First-principles data

RPBE run on zirconium interfacial diffusion at the coincidence-lattice interface of Ir(111) against O-terminated SiO2 α-quartz (0001), 13:4 lattice match, 13.9° rotation, strains of -0.4% and -0.4% in SiO2 (remark: the same calculation in r2SCAN missed its lab check; an idealized interface) finished: substitutional Zr energy relative to the most stable Zr site there = 0.08 eV, energy of the Zr–vacancy pair on the Ir lattice sites above the Zr ground-state configuration there = 0.00 eV